Formula & System & Method & Remark & Activation energy from the adsorbed state [eV] & E_TS − E(separated reactants) [eV] \\
\hline
methylated amorphous SiO2 (a model of SiOCH), with 2.8 Si-CH3 and 1.4 OH per nm², carrying the product of O-H* + Mo(MeCp)(CO)2(NO) → O-Mo(CO)2(NO)* + MeCpH & reaction Mo(CO)2(NO)* + H2 → Mo(CO)(NO)(H2)* + CO, 1.45 nm² cell & HSE06-D3(BJ)//r²SCAN+rVV10 & not checked against measurements; a lower path may exist; one patch of a glass that a learned potential made; the slab may have a lower form & 1.84 & 1.80 \\